crystal; case; theory; remark; result
amorphous In-Ga-Zn oxide (In:Ga:Zn = 1:4:1); "O atom (bonded to 3 Ga; 1.55 Å from the defect) at interstitial H (charge +1; as a hydroxyl; nearest metals In at 2.4 Å, Ga at 2.5 Å, Ga at 2.6 Å, Ga at 2.8 Å and Ga at 3.0 Å)"; HSE06 on r2SCAN geometries; "such values missed their lab check; a learned potential made the glass"; quadrupole coupling C_Q of ¹⁷O -3.63 MHz
non-crystalline Ga-Zn oxide of metal composition Ga:Zn = 2:1; "O atom (bonded to 3 Ga; 3.03 Å from the defect) at an O vacancy (charge +2; the missing O was bonded to 2 Ga and 2 Zn; nearest metals Ga at 1.8 Å, Zn at 2.3 Å, Zn at 2.6 Å, Ga at 2.6 Å and Zn at 3.0 Å)"; LAK on r2SCAN geometries; "such values missed their lab check; a learned potential made the glass; includes a lasting rearrangement of the glass"; quadrupole coupling C_Q of ¹⁷O 5.51 MHz
non-crystalline In-Zn oxide of metal composition In:Zn = 1:3; "O atom (bonded to 4 Zn; 3.39 Å from the defect) at an O vacancy (charge +2; the missing O was bonded to 2 In and 2 Zn; nearest metals In at 2.1 Å, Zn at 2.6 Å, Zn at 2.6 Å, In at 2.7 Å and Zn at 3.2 Å)"; LAK on r2SCAN geometries; "such values missed their lab check; a learned potential made the glass; includes a lasting rearrangement of the glass"; quadrupole coupling C_Q of ¹⁷O 3.86 MHz
amorphous InGaZnO4; "O atom (bonded to 2 In and 1 Ga; 3.65 Å from the defect) at interstitial H (charge +1; as a hydroxyl; nearest metals Ga at 2.5 Å, In at 2.6 Å, In at 2.8 Å, Zn at 2.8 Å and Ga at 2.8 Å)"; LAK on r2SCAN geometries; "such values missed their lab check; a learned potential made the glass"; quadrupole coupling C_Q of ¹⁷O 4.71 MHz
non-crystalline In-Ga oxide of metal composition In:Ga = 1:1; "O atom (bonded to 1 In and 2 Ga; 3.95 Å from the defect) at interstitial H (charge +1; as a hydroxyl; nearest metals Ga at 2.4 Å, In at 2.7 Å, In at 2.8 Å, Ga at 3.1 Å and Ga at 3.3 Å)"; r2SCAN; "such values missed their lab check; a learned potential made the glass"; "quadrupole coupling C_Q of ¹⁷O 3.97 MHz; field-gradient asymmetry η 0.34"
amorphous In-Ga-Zn oxide (In:Ga:Zn = 1:3:6); "O atom (bonded to 4 Zn; 3.03 Å from the defect) at an O vacancy holding two H (charge +2; as one H on metal and a hydroxyl; the missing O was bonded to 1 In, 1 Ga and 2 Zn; nearest metals Ga at 1.9 Å, Zn at 2.0 Å, Zn at 2.2 Å, In at 3.1 Å and Ga at 3.5 Å)"; HSE06 on r2SCAN geometries; "such values missed their lab check; a learned potential made the glass"; quadrupole coupling C_Q of ¹⁷O -0.92 MHz
amorphous In-Ga-Zn-O (In:Ga:Zn = 2:2:1); "O atom (bonded to 2 In and 1 Ga; 2.20 Å from the defect) at interstitial H (charge -1; as H on metal; nearest metals Ga at 1.8 Å, In at 1.9 Å, Ga at 2.8 Å, In at 3.1 Å and In at 3.3 Å)"; HSE06 on r2SCAN geometries; "such values missed their lab check; a learned potential made the glass; usually not the lowest form at this charge"; quadrupole coupling C_Q of ¹⁷O 4.59 MHz
amorphous In-Ga-Zn-O (In:Ga:Zn = 2:1:1); O atom (bonded to 1 In and 3 Zn at 1.97 to 2.16 Å), undefected host, quenched structure no. 5; HSE06 on r2SCAN geometries; "such values missed their lab check; a learned potential made the glass"; quadrupole coupling C_Q of ¹⁷O 3.22 MHz
amorphous In-Ga-Zn-O (In:Ga:Zn = 2:1:2); "O atom (bonded to 2 In and 2 Zn; 3.24 Å from the defect) at an O vacancy holding one H (charge +1; as H on metal; the missing O was bonded to 3 In; nearest metals In at 2.1 Å, In at 2.1 Å, In at 2.6 Å, In at 3.3 Å and Zn at 3.5 Å)"; LAK on r2SCAN geometries; "such values missed their lab check; a learned potential made the glass"; quadrupole coupling C_Q of ¹⁷O 3.23 MHz
amorphous In-Ga oxide (In:Ga = 3:1); "O atom (bonded to 2 In and 1 Ga; 3.85 Å from the defect) at interstitial H (charge +1; as a hydroxyl; nearest metals In at 2.4 Å, Ga at 2.6 Å, In at 2.7 Å, In at 2.9 Å and Ga at 3.2 Å)"; LAK on r2SCAN geometries; "such values missed their lab check; a learned potential made the glass"; quadrupole coupling C_Q of ¹⁷O 5.54 MHz
amorphous In-Ga-Zn-O (In:Ga:Zn = 2:3:1); "O atom (bonded to 2 In, 1 Ga and 1 Zn; 3.17 Å from the defect) at interstitial H (charge +1; as a hydroxyl; nearest metals Ga at 2.6 Å, Zn at 2.6 Å, Ga at 2.6 Å, Ga at 2.9 Å and Ga at 3.3 Å)"; r2SCAN; "such values missed their lab check; a learned potential made the glass"; "quadrupole coupling C_Q of ¹⁷O -3.08 MHz; field-gradient asymmetry η 0.11"
amorphous In-Ga-Zn-O (In:Ga:Zn = 4:1:1); O atom (bonded to 3 In and 1 Zn at 1.89 to 2.21 Å), undefected host, quenched structure no. 3; LAK on r2SCAN geometries; "such values missed their lab check; a learned potential made the glass; the sign means little, as η is near 1"; quadrupole coupling C_Q of ¹⁷O -2.28 MHz
non-crystalline In-Ga oxide of metal composition In:Ga = 1:2; "O atom (bonded to 1 In and 2 Ga; to 2 In and 2 Ga without the defect; 3.11 Å from the defect) at an O vacancy (charge +2; the missing O was bonded to 4 In; nearest metals In at 2.0 Å, In at 2.2 Å, In at 2.5 Å, Ga at 3.2 Å and In at 3.5 Å)"; HSE06 on r2SCAN geometries; "such values missed their lab check; a learned potential made the glass; includes a lasting rearrangement of the glass"; quadrupole coupling C_Q of ¹⁷O 3.84 MHz
amorphous In-Ga-Zn oxide (In:Ga:Zn = 3:1:1); "O atom (bonded to 4 In; 3.49 Å from the defect) at an O vacancy holding two H (charge +2; as one H on metal and a hydroxyl; the missing O was bonded to 3 In; nearest metals In at 1.8 Å, In at 2.5 Å, In at 2.7 Å, Zn at 3.3 Å and In at 3.5 Å)"; LAK on r2SCAN geometries; "such values missed their lab check; a learned potential made the glass"; quadrupole coupling C_Q of ¹⁷O -2.36 MHz
non-crystalline Ga-Zn oxide of metal composition Ga:Zn = 1:1; "O atom (bonded to 2 Ga and 1 Zn; 3.52 Å from the defect) at an O vacancy (charge 0; the missing O was bonded to 2 Ga and 1 Zn; nearest metals Ga at 1.4 Å, Zn at 1.8 Å, Ga at 2.1 Å, Ga at 3.3 Å and Zn at 3.3 Å)"; HSE06 on r2SCAN geometries; "such values missed their lab check; a learned potential made the glass"; quadrupole coupling C_Q of ¹⁷O 5.20 MHz
non-crystalline In-Zn oxide of metal composition In:Zn = 2:1; "O atom (bonded to 2 In and 2 Zn; 2.78 Å from the defect) at interstitial H (charge -1; as a hydroxyl; nearest metals Zn at 2.2 Å, In at 2.6 Å, Zn at 2.9 Å, In at 3.1 Å and In at 3.1 Å)"; HSE06 on r2SCAN geometries; "such values missed their lab check; a learned potential made the glass; the structure isn't a minimum in HSE06; it may ionize in a larger cell; metals trap two of the electrons, and in HSE06 such forms are almost never as stable as charge +1; includes a lasting rearrangement of the glass; the sign means little, as η is near 1"; quadrupole coupling C_Q of ¹⁷O 1.45 MHz
amorphous In-Ga-Zn-O (In:Ga:Zn = 1:3:2); O atom (bonded to 1 In, 1 Ga and 1 Zn at 1.81 to 2.17 Å), undefected host, quenched structure no. 7; LAK on r2SCAN geometries; "such values missed their lab check; a learned potential made the glass"; quadrupole coupling C_Q of ¹⁷O 4.32 MHz
non-crystalline In-Zn oxide of metal composition In:Zn = 1:1; "O atom (bonded to 1 In and 2 Zn; 2.89 Å from the defect) at an O vacancy holding two H (charge +2; as one H on metal and a hydroxyl; the missing O was bonded to 4 In; nearest metals In at 2.0 Å, In at 2.1 Å, In at 2.4 Å, In at 2.6 Å and In at 3.5 Å)"; HSE06 on r2SCAN geometries; "such values missed their lab check; a learned potential made the glass"; quadrupole coupling C_Q of ¹⁷O 4.14 MHz
amorphous Ga-Zn oxide (Ga:Zn = 5:1); "O atom (bonded to 2 Ga and 1 Zn; 3.58 Å from the defect) at an O vacancy (charge +2; the missing O was bonded to 1 Ga and 2 Zn; nearest metals Ga at 2.3 Å, Zn at 2.9 Å, Ga at 2.9 Å, Zn at 2.9 Å and Ga at 3.3 Å)"; r2SCAN; "such values missed their lab check; a learned potential made the glass"; "quadrupole coupling C_Q of ¹⁷O 5.23 MHz; field-gradient asymmetry η 0.84"
amorphous In-Ga-Zn-O (In:Ga:Zn = 3:1:2); "O atom (bonded to 1 In and 2 Ga; 2.86 Å from the defect) at an O vacancy holding two H (charge +2; as one H on metal and a hydroxyl; the missing O was bonded to 2 In, 1 Ga and 1 Zn; nearest metals In at 2.0 Å, In at 2.2 Å, Ga at 2.2 Å, Zn at 2.9 Å and Ga at 3.4 Å)"; LAK on r2SCAN geometries; "such values missed their lab check; a learned potential made the glass"; quadrupole coupling C_Q of ¹⁷O 4.30 MHz
amorphous In-Ga-Zn-O (In:Ga:Zn = 3:2:1); "O atom (bonded to 3 In; 3.48 Å from the defect) at interstitial H (charge -1; as a hydroxyl; nearest metals Zn at 2.3 Å, In at 2.5 Å, Ga at 2.6 Å, In at 2.8 Å and In at 3.4 Å)"; r2SCAN; "such values missed their lab check; a learned potential made the glass; it may ionize in a larger cell; metals trap two of the electrons, and in HSE06 such forms are almost never as stable as charge +1"; "quadrupole coupling C_Q of ¹⁷O 4.99 MHz; field-gradient asymmetry η 0.36"
amorphous In-Ga-Zn-O (In:Ga:Zn = 4:2:3); O atom (bonded to 2 Ga and 2 Zn at 1.83 to 2.42 Å), undefected host, quenched structure no. 2; r2SCAN; "such values missed their lab check; a learned potential made the glass"; "quadrupole coupling C_Q of ¹⁷O 2.21 MHz; field-gradient asymmetry η 0.67"
amorphous In-Ga oxide (In:Ga = 2:1); O atom (bonded to 2 In and 1 Ga at 1.82 to 2.10 Å), defect-free, quenched sample 1; HSE06 on r2SCAN geometries; "such values missed their lab check; a learned potential made the glass"; quadrupole coupling C_Q of ¹⁷O 4.33 MHz
amorphous In-Ga-Zn oxide (In:Ga:Zn = 1:1:4); O atom (bonded to 2 In and 2 Zn at 1.98 to 2.32 Å), defect-free, quenched sample 3; LAK on r2SCAN geometries; "such values missed their lab check; a learned potential made the glass"; quadrupole coupling C_Q of ¹⁷O 1.60 MHz